Calculated properties

Crystal, Symmetry, Case, expt., Theory, Remark, Result
Pd2Ga, No. 62, "neutral Pd vacancy defect (v(Pd)), under palladium-rich conditions", -, DFT (r2SCAN), -, energy of formation 1.3 eV
GaAlSb2(11-20), No. 160, -, -, band alignment in G0W0 (on r2SCAN's bands), -, "IP (G0W0, most stable surface) 5.46 eV; electron affinity χ at the G_0W_0 level 4.27 eV"
BaTeS3, No. 62, -, -, DD-r2SCANH with spin-orbit coupling, -, difference between the lowest direct and fundamental band gaps (E_dir − Eg) in DD-r2SCANH 0.22 eV
ZrTa2N, P4/nmm, -, -, DFT (r2SCAN), -, average volume per atom 15 Å³/atom
zinc-blende GaBi(110), -, -, -, DFT (r2SCAN), -, surface energy per unit area 0.4 J m⁻²
Ra2BiFeS5, No. 62, -, -, r2SCAN+rVV10, -, average volume per atom 28 Å³/atom
DyBiTe, No. 129, neutral Te vacancy defect (v(Te)), -, r2SCAN+rVV10, 4f moments left out, vacancy-induced change in total magnetic moment 0.00 μ_B
AgHg2InTe4, No. 121, "neutral In vacancy defect (v(In)), under indium-rich conditions", -, DFT (r2SCAN), -, energy of formation 2.8 eV
Zr3GaO, No. 63, He at an interstitial site (He(i)), -, DFT (r2SCAN), -, binding energy Eb of one inserted He atom -2.82 eV; change in cell volume induced by one extra helium atom 5.4 Å³; difference in total cell magnetic moment (with minus without one interstitial He atom) 0.00 μ_B
ZrSi29N40, Pm, -, -, DFT (r2SCAN), -, mass per unit volume 3.29 g/cc; E_compound − E_competing phases 26 meV per atom; E_coh 6.03 eV/atom
Gd2W2O9, No. 14, -, formation enthalpy = -3795 kJ/mol (298 K), DFT (r2SCAN), -, E_form -3.0 eV/atom
Bi3SiS6, No. 2, -, -, r2SCAN+rVV10, -, magnetic moment per atom 0.0 μB/atom
Ho4Ge3Si, No. 25, "neutral Si vacancy defect (v(Si)), under silicon-rich conditions", -, DFT (r2SCAN), -, energy of formation 2.4 eV
Nb2Co3Ge, No. 194, -, -, r2SCAN+rVV10, -, mass per unit volume 8.90 g/cc; E_compound − E_competing phases 44 meV per atom; E_coh 5.69 eV/atom; DOS at EF 0.63 per eV per atom
Zr3Fe4Si4, No. 71, -, -, DFT (r2SCAN), -, mass per unit volume 6.24 g/cc; E_compound − E_competing phases 19 meV per atom; E_coh 5.57 eV/atom; DOS at EF 0.48 per eV per atom
LuHfRu2, No. 225, -, -, DFT (r2SCAN), -, magnetic moment per atom 0.0 μB/atom
Sr2ScO3, No. 71, -, -, DFT (r2SCAN), -, E_form -2.9 eV/atom
A15 Mo3Ir(310), -, -, -, DFT (r2SCAN), -, electron work function 4.4 eV
Li3OsO4, No. 65, -, -, DFT (r2SCAN), -, magnetic moment per atom 0.0 μB/atom
Zn2TiON2, No. 36, -, -, HSE06+D3, -, magnetic moment per atom 0.0 μB/atom
alpha-V2C, -, dilute Cu dopant, -, DFT (r2SCAN), -, Cu solution enthalpy 2.20 eV; copper solution energy E_sol at saturation 2.20 eV; change in supercell volume due to one Cu atom -0.3 Å³; ΔH_sol(saturation) − ΔH_sol(elemental reference) 0.00 eV
Sr2IrAl, No. 38, -, -, DFT (r2SCAN), -, E_form -0.4 eV/atom
NaBa3Mg8(PO4)8, No. 2, -, -, r2SCAN0, -, mass per unit volume 2.96 g/cc; E_compound − E_competing phases 79 meV per atom
B2 ScIr(100), -, -, -, r2SCAN+rVV10, -, electron work function 3.7 eV